Calculated properties

According to HSE06, MnIrCoPb in F-43m (at 12 GPa) has a lowest optical phonon at the zone centre (negative if imaginary) of 160.5 cm⁻¹.
According to PBEsol, GaAl2N3 in I4/mmm, No. 139 (at 10 GPa) has a lowest optical phonon at the zone centre (negative if imaginary) of 210.8 cm⁻¹, a mean lattice thermal conductivity at 300 K of 38.55 W/(m K), a lattice thermal conductivity across the c axis at 300 K of 43.32 W/(m K) and a mean lattice thermal conductivity at 300 K with a single isotope of each element of 38.90 W/(m K).
At the HSE06 level, AuCoS2 in R-3m shows a lowest optical phonon at the zone centre (negative if imaginary) of 94.06 cm⁻¹.
At the PET-MAD-S 1.6 (machine-learned potential) level, Sr6AuN in C2/m, No. 12 shows a lowest optical phonon at the zone centre (negative if imaginary) of 48.49 cm⁻¹.
At the WC level, KHBr2 in R-3m, No. 166 shows a lowest optical phonon at the zone centre (negative if imaginary) of 51.36 cm⁻¹.
According to SevenNet-0 (machine-learned potential), rutile NbO2 (at 2.5 GPa) has a lowest optical phonon at the zone centre (negative if imaginary) of 67.86 cm⁻¹.
According to r2SCAN, Zn3Se2Te in P3m1, No. 156 has a lowest optical phonon at the zone centre (negative if imaginary) of 43.58 cm⁻¹.
At the PBEsol level, Ti6SeO5 in P-62m, No. 189 (biaxially strained by +2% in the (10-10) plane, cell otherwise fixed) shows a lowest optical phonon at the zone centre (negative if imaginary) of 147.1 cm⁻¹.
According to r2SCAN, CaYZn2Ge2 in P-3m1, No. 164 has a lowest optical phonon at the zone centre (negative if imaginary) of 82.24 cm⁻¹.
According to HSE06, ScGaO3 in P6_3/mmc, No. 194 has a lowest optical phonon at the zone centre (negative if imaginary) of 115.0 cm⁻¹.
At the PBEsol level, SrZrP2O8 in C2/m, No. 12 shows a lowest optical phonon at the zone centre (negative if imaginary) of -41.54 cm⁻¹, a mean electronic relative permittivity of 3.111 and a long-wavelength refractive index (mean over directions) of 1.764.
According to HSE06+D3(BJ), GeS2 in P6_3mc, No. 186 (keeping the TiS2 lattice) has a lowest optical phonon at the zone centre (negative if imaginary) of 39.70 cm⁻¹.
At the BEEF-vdW level, H2Cd2O3 in P-3m1 shows a lowest optical phonon at the zone centre (negative if imaginary) of 63.48 cm⁻¹.
According to PET-OMat-S (machine-learned potential), hexagonal MoP has a lowest optical phonon at the zone centre (negative if imaginary) of 371.1 cm⁻¹.
At the HSE06 level, BaCoNiAs2 in I-4m2, No. 119 (keeping the BaCoNiP2 lattice) shows a lowest optical phonon at the zone centre (negative if imaginary) of 76.63 cm⁻¹.
At the r2SCAN level, MgCdZn3Se5 in Imm2, No. 44 shows a lowest optical phonon at the zone centre (negative if imaginary) of 39.87 cm⁻¹, a mean electronic relative permittivity of 5.935 and a long-wavelength refractive index (mean over directions) of 2.436.